Simulation summary

[rev-vdW-DF2] uncovered (111) face of iridium, band of the Ir-C stretch of CH3 bonded to Al and Ir (one mode per cell) at the reacting site before the step Cl* + AlMe2* → AlMe2Cl (earlier: AlMe2Cl monomer dissociates at its bond to Cl), cell area 1.0 nm²: mean length of the bonds involved in the stretch = 2.172 Å
[rev-vdW-DF2] uncovered (110) face of molybdenum, band of the antisymmetric N-C stretch of CH3 bonded to N (mixed with the rock of CH3 bonded to N; one mode per cell) at the reacting site before the step NMe2* + H* → HNMe2 (earlier: HNMe2 dissociates at a bond to H), cell area 1.1 nm²: mean length of the bonds involved in the stretch = 1.473 Å